Computed values

A ruthenium atom occupying a tin lattice site in rutile tin dioxide (space group P4_2/mnm, No. 136) was studied in HSE06, where its most positive thermodynamically stable charge state equals 1 e and its lowest stable charge state equals 0.00 e.
A silicon atom occupying a sulfur lattice site in zinc-blende cadmium sulfide (space group F-43m, No. 216) (chemical potentials referenced to the elemental phases) was studied in rev-vdW-DF2 with HSE06 band edges (remark: not checked against measurements), where its defect formation enthalpy with the Fermi energy at midgap equals 3.78 eV and its preferred defect charge q with the electron chemical potential at mid-gap equals 2 e.
Within rev-vdW-DF2, the reaction SiCl2F2* → SiCl2F* + F* on Ni-terminated δ-Ni2Si(100) (axes b < a < c) (remark: this method missed its lab check; the path may rise further; only an estimate, as no saddle converged; further bonds break past the saddle) is found to have a forward barrier Ea,fwd, referenced to the adsorbed reactant of 0.10 eV and a TS energy vs. gas-phase reactant of -0.65 eV.
The reaction BH2* → BH* + H* (decomposition of an adsorbed fragment; the group's H moves to a surface Ge atom that is three or more bonds from its site, and its B atom bonds to a surface Ge atom that is two bonds from its site) at the two atoms of one dimer (Ge-BH2 and Ge-H) on otherwise clean Ge(001)-2×1 under −1.5% in-plane strain (surface cell area 2.48 nm²) was studied in rev-vdW-DF2//r2SCAN+rVV10 (remark: not checked against measurements; the surface rearranged as it relaxed), where its reaction energy to the product, at the best site found equals 0.77 eV.
A C atom (in C14H17Ru; bonded to 2 H and C, and to 2 Ru of the surface) of the adsorbed product of the step Ru(EtCp)2 → C14H17Ru* + H* (Ru(EtCp)2 dissociates at a C-H bond of an ethyl's CH3) on Ru(0001) with one hcp-bound O atom per four top-layer Ru atoms (2×2 periodicity) (surface coverage 0.99 nm⁻²) was studied in r2SCAN ΔSCF on r2SCAN+rVV10 geometries (remark: not checked against measurements; the product may have lower forms), where its ΔEB(C 1s) after adding the work function Φ of the adsorbate-free surface, relative to C bound to H, 2 C and Ru in gaseous (EtCp)2Ru (1.43, 1.43 and 2.18 Å from its non-H neighbors) equals -1.06 eV, its initial-state part of the C 1s shift (relative to C bonded to H, 2 C and Ru in gaseous Ru(EtCp)2, 1.43, 1.43 and 2.18 Å from its heavy neighbours, after adding the adsorbate-free surface's work function) equals 1.39 eV and its final-state (screening) part of the C 1s shift (relative to C bonded to H, 2 C and Ru in gaseous Ru(EtCp)2, 1.43, 1.43 and 2.18 Å from its heavy neighbours, after adding the adsorbate-free surface's work function) equals -2.45 eV.
The band of the symmetric C-H stretch of CH3 bonded to Si (one mode per cell) at the reacting site after the step SiH3CH3(g) → SiH2CH3* + H* (at the two atoms of one dimer (bare Si and bare Si)) on pristine Si(001)(2×1) (2.4 nm² supercell) was studied in rev-vdW-DF2 (remark: the product may have lower forms), where its d_avg of the bonds involved in the stretching mode equals 1.102 Å.
Within r2SCAN+rVV10, the reaction HCl(g) → Cl(surface) + 1/2 H2(g) on Cl adsorbed on clean Pd(110), coverage 18.7 nm⁻² (surface unit cell of 0.86 nm²) (remark: this method missed its lab check; a rebuilt layer, which a real surface needn't reach; its electronic state is in doubt; r2SCAN+rVV10's magnetism here may be an artefact) is found to have a mean energy of reaction for building up this coverage from zero of -0.39 eV.
Within PBEsol + harmonic transition-state theory on rescaled r2SCAN geometries and vibrations, B(i) migration in copper dialuminide (space group I4/mcm, No. 140) (along [001], the fastest diffusion direction) (remark: not checked against measurements) is found to have a log10 of the diffusion coefficient in m²/s at 100 °C of -10.7, a log10 of the diffusion coefficient in m²/s at 400 °C of -9.0, a log10 of the diffusion coefficient in m²/s at 800 °C of -8.2, an activation energy for diffusion from the Arrhenius slope at 400 °C of 0.29 eV and a log₁₀[D₀/(m² s⁻¹)] at 400 °C of -6.8.
The sulfur–oxygen complex (S(O)–O(i)) in α-quartz silica (space group P3_221, No. 154) (charge 0, C1 symmetry, atom: the defect's O, with 1 Si and 1 S as neighbours) was studied in r2SCAN, where its angle at the oxygen atom between its bonds to Si and S equals 107 deg.
Y_Zr–V_O pair at the 180° (100) DW in polar o-phase ZrO2 (Pca2_1) (with the tetragonal pattern reversed and the polar layers in register, charge +1, defect at (0, 0, 0) and (-0.25, -0.25, 0.25) of the non-polar parent's cell, 3-fold O site, one defect per 51 Å² of wall) was studied in PBEsol on r2SCAN+rVV10 geometries (remark: not checked against measurements; the wall slides freely from some places; the wall is held partway through a step, so it depends on the defects' spacing; uncorrected for its images' field, which can attract the wall), where its Eb to the domain wall (positive if attractive) equals 0.979 eV.
free-standing 2H-MoS2 monolayer with F replacing one S atom and a neighbouring S atom missing from the same plane was studied in HSE06 (remark: such values missed their lab check), where its charge-state transition level (+/0) referenced to the VBM equals 0.77 eV, its charge-state transition level (+/0) under the CBM equals 1.45 eV, its CTL (+1/0) w.r.t. vacuum equals -5.60 eV, its charge-state transition level (0/-) referenced to the VBM equals 1.93 eV, its charge-state transition level (0/-) under the CBM equals 0.30 eV and its CTL (0/-1) w.r.t. vacuum equals -4.45 eV.
A C atom (in C11H13Hf; bonded to 3 H and Hf, and to Mo of the surface) of reacted HfCp2Me2 (split into C11H13Hf (on Mo) and CH3 (on Mo)) on bare Mo(110) (coverage 0.89 per nm²) was studied in r2SCAN ΔSCF on r2SCAN+rVV10 geometries (remark: not checked against measurements; other products may be lower), where its core-level C 1s binding-energy shift (relative to C bonded to 3 H and Hf in gaseous HfCp2Me2, after adding the adsorbate-free surface's work function) equals -0.34 eV, its initial-state part of the C 1s shift (relative to C bonded to 3 H and Hf in gaseous HfCp2Me2, after adding the adsorbate-free surface's work function) equals 2.34 eV and its final-state (screening) part of the C 1s shift (relative to C bonded to 3 H and Hf in gaseous HfCp2Me2, after adding the adsorbate-free surface's work function) equals -2.68 eV.